Computed values

We ran PBEsol on tetragonal Nb2RuSi2 (P4/mbm, tetragonal) (remark: without LO-TO splitting) and found that its highest optical phonon frequency at Γ is 449 cm-1. We ran PET-MAD-S 1.6 (machine-learned potential) on orthorhombic Sr3AsBi (Pmmn, orthorhombic) (remark: without LO-TO splitting) and found that its highest optical phonon frequency at Γ is 166 cm-1.